formula & space group & functional & lowest direct band-to-band transition energy minus band gap in DD-r2SCANH [eV] \\
\hline
trigonal F$_{6}$In$_{2}$Si & P-3m1, trigonal & DD-r²SCANH with spin-orbit coupling & 0.21 \\
orthorhombic potassium calcium iodide & Cmcm, orthorhombic & DD-r²SCANH with spin-orbit coupling & 0.15 \\
monoclinic Cu$_{2}$C$_{6}$N$_{5}$H$_{4}$Br & Cc, monoclinic & DD-r²SCANH with spin-orbit coupling & 0.17 \\
tetragonal LiS$_{2}$Y & I4$_{1}$/amd, tetragonal & DD-r²SCANH with spin-orbit coupling & 0.00 \\
vacancy-ordered double perovskite caesium hafnium iodide & - & DD-r²SCANH with spin-orbit coupling & 0.00 \\
TlCuHfS3 & Cmcm & DD-r²SCANH with spin-orbit coupling & 0.01 \\
monoclinic NaS$_{4}$SbSr$_{2}$ & Cm, monoclinic & DD-r²SCANH with spin-orbit coupling & 0.00 \\
orthorhombic Bi$_{2}$LaO$_{7}$Ta & Imma, orthorhombic & DD-r²SCANH with spin-orbit coupling & 0.13 \\
tetragonal F$_{12}$Pb$_{5}$Tl$_{2}$ & I4/mmm, tetragonal & DD-r²SCANH with spin-orbit coupling & 0.85 \\
orthorhombic AgS$_{2}$Y & Pnma, orthorhombic & DD-r²SCANH with spin-orbit coupling & 0.00 \\
monoclinic BiGaO$_{3}$ & Pc, monoclinic & DD-r²SCANH with spin-orbit coupling & 0.59 \\
rhombohedral O$_{3}$PoRa & R3c, rhombohedral & DD-r²SCANH with spin-orbit coupling & 0.00 \\
Sb2O3 & Pccn & DD-r²SCANH with spin-orbit coupling & 0.00 \\
RaPbW2O8 & I-4 & DD-r²SCANH with spin-orbit coupling & 0.26 \\
Ca3BiBr3 & Pm-3m & DD-r²SCANH with spin-orbit coupling & 0.00 \\
orthorhombic Br$_{4}$Cu$_{3}$Rb & I222, orthorhombic & DD-r²SCANH with spin-orbit coupling & 0.49 \\
tetragonal Al$_{2}$CdTe$_{4}$ & I-42m, tetragonal & DD-r²SCANH with spin-orbit coupling & 0.00 \\
Gd2S3-type yttria & - & DD-r²SCANH with spin-orbit coupling & 0.00 \\
InBr & Cmcm & DD-r²SCANH with spin-orbit coupling & 0.40 \\
tetragonal Cl$_{4}$MgTl$_{2}$ & I4/mmm, tetragonal & DD-r²SCANH with spin-orbit coupling & 0.14 \\
orthorhombic tellurium tetrachloride & Fdd2, orthorhombic & DD-r²SCANH with spin-orbit coupling & 0.26 \\
orthorhombic tin(II) sulfide & Pnma, orthorhombic & DD-r²SCANH with spin-orbit coupling & 0.30 \\
tetragonal LuO$_{4}$Sb & I4$_{1}$/a, tetragonal & DD-r²SCANH with spin-orbit coupling & 0.00 \\
rhombohedral LaO$_{2}$Tl & R-3m, rhombohedral & DD-r²SCANH with spin-orbit coupling & 0.00 \\
monoclinic AgNbO$_{5}$Si & Cc, monoclinic & DD-r²SCANH with spin-orbit coupling & 0.05 \\
tetragonal AlLa$_{2}$NO$_{3}$ & I4mm, tetragonal & DD-r²SCANH with spin-orbit coupling & 0.00 \\
pyrochlore lutetium pyrogermanate & - & DD-r²SCANH with spin-orbit coupling & 0.19 \\
monoclinic BiC$_{2}$LiO$_{6}$ & P2$_{1}$/m, monoclinic & DD-r²SCANH with spin-orbit coupling & 0.00 \\
monoclinic GeO$_{8}$Si$_{3}$ & C2, monoclinic & DD-r²SCANH with spin-orbit coupling & 0.00 \\
tetragonal Ba$_{2}$N$_{2}$Zn & I4/mmm, tetragonal & DD-r²SCANH with spin-orbit coupling & 0.08 \\
rock-salt thallium(I) chloride & - & DD-r²SCANH with spin-orbit coupling & 0.00 \\
tetragonal barium squarate & I4/mcm, tetragonal & DD-r²SCANH with spin-orbit coupling & 0.11 \\